DFT results

formula & symmetry & system & functional & remark & result \\
\hline
bimolecular gas-phase exchange SnCl$_{2}$ + Al(CH$_{3}$)$_{3}$ → Sn(CH$_{3}$)Cl + Al(CH$_{3}$)$_{2}$Cl & - & - & collision theory for hard spheres 5 Å across & not checked against measurements; no saddle was found, and the real rate may be far lower & decadic logarithm of an upper limit on the reaction rate constant in cm³ per molecule per second at 100 °C in the high-pressure limit -9.5; decadic logarithm of an upper limit on the reaction rate constant in cm³ per molecule per second at 200 °C in the high-pressure limit -9.5; decadic logarithm of an upper limit on the reaction rate constant in cm³ per molecule per second at 300 °C in the high-pressure limit -9.4; decadic logarithm of an upper limit on the reaction rate constant in cm³ per molecule per second at 400 °C in the high-pressure limit -9.4 \\
gas-phase ion-pair formation e⁻ + Si(OH)(OEt)3 → Si(OH)(OEt)2⁺ + OEt⁻ + e⁻ & - & - & ωB97M-V//ωB97X-D3(BJ) & not checked against measurements & thermodynamic threshold (T = 0 K) 9.73 eV \\
CH$_{3}$N(CH)CCHN(CH$_{2}$)CH$_{2}$ adsorbed at the Ni-terminated (100) face of δ-Ni$_{2}$Si, with axes b < a < c & - & - & r2SCAN+rVV10//rev-vdW-DF2 & the same calculation in rev-vdW-DF2 missed its lab check & energy of formation from CH$_{4}$(g), NH$_{3}$(g) and H$_{2}$(g) 8.25 eV \\
SiCl$_{3}$OCH(CH$_{3}$)$_{2}$–TiSi$_{2}$(131) adsorption system (Strukturbericht C54 substrate, Si/Ti termination, Miller indices in the a < b < c setting) & - & - & detailed balance with unit sticking on rev-vdW-DF2 & this method missed its lab check on binding energies & lg(k$_{des}$/s⁻¹) at T = 200 °C 5.9; lg(k$_{des}$/s⁻¹) at T = 300 °C 7.9; lg(k$_{des}$/s⁻¹) at T = 400 °C 9.4 \\
amorphous Si2N2O with 1.7 NH2, 3.4 OH and 3.4 NH per nm² & - & reaction N-H* + GeH4 → N-GeH3* + H2, 1.18 nm² cell, gas at 10 Pa & transition-state theory on optB88-vdW//r2SCAN+rVV10 & r2SCAN+rVV10 missed its lab check on sticking probabilities; its edge-sharing tetrahedra may be unusually reactive; one patch of a glass that a learned potential made; the slab has a lower form; with estimated vibrations & log10 of net reaction events per site per second at 150 °C, disregarding competing reactions -16.5; log10 of net reaction events per site per second at 250 °C, disregarding competing reactions -13.3; log10 of net reaction events per site per second at 350 °C, disregarding competing reactions -11.0; log10 of net reaction events per site per second at 450 °C, disregarding competing reactions -9.3 \\
otherwise clean Si(001)-2×1 with an in-plane strain of +3.0% & - & reaction H* + H* → H2(g) (recombinative desorption) at neighbouring atoms of two dimers in one row (Si-H and Si-H), 2.51 nm² slab cell & transition-state theory on rev-vdW-DF2//r2SCAN+rVV10 & r2SCAN+rVV10 missed its lab check on barriers; a bare dimer is flat rather than buckled in some state; on this stretched face a flat dimer may be lower & decadic logarithm of the kinetic constant for passing over the barrier, k in s⁻¹, at 400 °C -0.6; decadic logarithm of the kinetic constant for passing over the barrier, k in s⁻¹, at 600 °C 2.8; decadic logarithm of the kinetic constant for passing over the barrier, k in s⁻¹, at 800 °C 4.9; decadic logarithm of the kinetic constant for passing over the barrier, k in s⁻¹, at 1000 °C 6.3 \\
β-silicon nitride & P6$_{3}$/m & substitutional O on the N site paired with a N monovacancy, charge +1, spin 1/2, on the N site with 3 Si at a mean 1.73 Å and the N site with 3 Si at a mean 1.74 Å, about Cs symmetry, nucleus: N with 3 Si at 1.72 to 1.74 Å, 3.52 Å from the atom with the most spin, mean of 2 alike & HSE06 & this charge is never the stable one & ¹⁴N Fermi contact hyperfine constant 9.86 MHz; ¹⁴N anisotropic hyperfine constant b (A∥ = a + 2b) 2.04 MHz; e²Qq/h (¹⁴N) -2.32 MHz; asymmetry parameter of the electric-field-gradient (EFG) tensor 0.16; site spin magnetisation (Voronoi-cell integration) 0.039 electrons; net s-electron spin within the atom's projector augmented-wave sphere 0.004 electrons \\
surface reaction H$_{2}$O_ads + I_ads → HI_ads + OH_ads on Si-terminated tetragonal MoSi$_{2}$(112) & - & - & r2SCAN+rVV10//rev-vdW-DF2 & the same calculation in rev-vdW-DF2 missed its lab check; the top lies below the separated reactants or products & transition-state energy relative to the separately adsorbed reactants 0.43 eV \\